an O vacancy near the interface of amorphous Al2O3 on amorphous SiO2, 6.1 Å into the amorphous SiO2 from interface 1, total charge 0, reaction: among the atoms of Si-Si + HF, a step that breaks F-H and forms Si-H and Si-F / r2SCAN+rVV10 (remark: one path at one site in one model; a more direct path may be much lower; may include a change elsewhere in the stack; not checked against measurements) / reverse barrier: 4.22 eV
unsaturated bond on a Ge atom bonded to three other Ge atoms, close to the interface of GeO₂ on Ge(001), 1.5 Å into the Ge from interface 2, total charge 0, reaction: Ge• + H2O → Ge-OH + H / RPBE (remark: one path at one site in one model; the end is hardly a minimum; the climb out of an intermediate well exceeds this barrier; more than one step, with one saddle converged; no saddle lies above both ends; not checked against measurements) / reverse barrier: 0.00 eV
Si₀.₅Ge₀.₅(100)-(2×1) with one Cl per dimer atom, etch step (*Ge)2SiCl2 + Cl(g) → (*Ge)SiCl3 + *Ge• (Cl• breaking the Si-Ge back bond, from the Si side; once the site has reacted with 1 Cl2), Si site with initial d(Si–Cl) = 2.03, 2.09 Å and d(Si–Ge) = 2.37, 2.43 Å, 1.22 nm² supercell / r2SCAN+rVV10 (remark: this method missed its lab check on barriers; a higher saddle may lie on the way; includes the strain of a crowded layer; one random arrangement of the alloy; semilocal DFT tends to lower or remove radicals' barriers; the path was followed in a higher electronic state; the saddle covers only a later part of the step; the saddle covers only part of the step; the saddle may be that of another motion) / reverse barrier: 2.34 eV
fluorinated monoclinic-phase ZrO₂(-111), surface F density 18.0 nm⁻², etch step HF(g) → F (on 1 Zr) + H (on 1 O), with the surface's Zr-F and Zr-F formed, and O-Zr and Zr-F parted (HF splitting its H-F bond, starting over Zr and O), A_cell = 1.33 nm² / rev-vdW-DF2//r2SCAN+rVV10 (remark: not checked against measurements; a higher saddle may lie on the way; the saddle covers only a later part of the step; the saddle covers only part of the step; the surface is metastable, as it has a lower form) / reverse barrier: 0.19 eV
a Si dangling bond (backed by two Si and one O) near the interface of HfSiO4 on Si(001), 0.7 Å into the Si from interface 1, the upper (001) face of Si against HfSiO4, total charge -1, reaction: Si-H → H in one of that atom's back bonds / hybrid DFT (HSE06) (remark: one path at one site in one model; the end is hardly a minimum; a carrier stays in the bands, so the reacting atoms have another charge; this method missed its lab check) / reverse barrier: 0.03 eV / reaction energy (final less initial state): 1.99 eV
bare InAs(110), etch step *InCl + Cl2(g) → *InCl-Cl + Cl (on 1 As), where Cl is shared with In (Cl2 splitting its Cl-Cl bond; once the site has reacted with 1 Cl2), 1.57 nm² cell / HSE06-D3(BJ)//r2SCAN+rVV10 (remark: not checked against measurements; a barrierless path may exist; a higher saddle may lie on the way; a lower path may exist; the saddle covers only a later part of the step; the saddle covers only part of the step) / reverse barrier: 0.11 eV
Cu(111) surface, no adsorbates or surface termination groups, reaction RuO4 → RuO3* + O* (dissociative adsorption), in-plane supercell area 0.88 nm² / r2SCAN+rVV10 (remark: this method missed its lab check on barriers; a higher saddle may lie on the way; a structure isn't fully relaxed; the saddle covers only a later part of the step; the saddle covers only part of the step) / reverse barrier: 0.14 eV
Si(110) covered by 1 ML H (one per top Si atom), etch step (*Si)(*SiH)2SiBr + Br(g) → (*SiH)2SiBr2 + *Si• (Br• breaking the Si-Si back bond), 1.25 nm² slab cell / HSE06-D3(BJ)//r2SCAN+rVV10 with a ωB97M-V cluster correction (remark: r2SCAN+rVV10 missed its lab check on barriers; a barrierless path may exist; a lower path may exist; semilocal DFT tends to lower or remove radicals' barriers; the etchant has already bound at the start; the saddle covers only part of the step; the saddle may be that of another motion) / reverse barrier: 0.96 eV
CoCl2(10-14), ligand transfer Cl* + Al(CH3)3 → CH3* + AlCl(CH3)2, which hands CH3 to a top Co atom (originally bonded to 5 Cl), 1.49 nm² cell / HSE06-D3(BJ)//r2SCAN+rVV10 (remark: r2SCAN+rVV10 missed its lab check on barriers; a higher saddle may lie on the way; a lower path may exist; its electronic state is in doubt) / reverse barrier (from the adsorbed products): -0.09 eV
α-cristobalite SiO₂(101) with a single-silanol density of 4.9 nm⁻², reaction O-SiH2(NHtBu)* + HCOOH → O-SiH2(O2CH)* + tBuNH2 (co-reactant's ligand exchange; following O-H* + SiH2(NHtBu)2 → O-SiH2(NHtBu)* + tBuNH2; the grafted Si is bonded to one O of the surface), A_cell = 1.63 nm² / HSE06-D3(BJ)//r2SCAN+rVV10 with a ωB97M-V cluster correction (remark: r2SCAN+rVV10 missed its lab check on barriers; a barrierless path may exist; a higher saddle may lie on the way; a lower path may exist; the by-product is still bonded; the saddle covers only a later part of the step; the saddle covers only part of the step) / reverse barrier (from the adsorbed products): 0.02 eV
Ge(111) covered by 1 ML H (one per top Ge atom), etch step (*Ge)3GeI + I2(g) → (*Ge)2GeI2 + *GeI (I2 breaking the Ge-Ge back bond), 1.25 nm² slab cell / r2SCAN+rVV10 (remark: this method missed its lab check on barriers; a ligand bridges two atoms, which the equation doesn't show; a lower path may exist; other bonds change too) / reverse barrier: 0.18 eV
Ge dangling bond back-bonded to two Ge and one O near the HfO₂/Ge(001) interface, 0.4 Å into the Ge from interface 2, the lower (001) face of Ge against HfO2, total charge 0, reaction: Ge• + H2O → Ge-OH + H / DFT (r2SCAN) (remark: one path at one site in one model; the released atom ends up bonded, not free; may include a change elsewhere in the stack; the climb out of an intermediate well exceeds this barrier; more than one step, with one saddle converged; not checked against measurements) / reverse barrier: 0.24 eV